* TaNbAsN (Pmm2): vdW-DF3-opt1 formation energy from the elements -0.7 eV/atom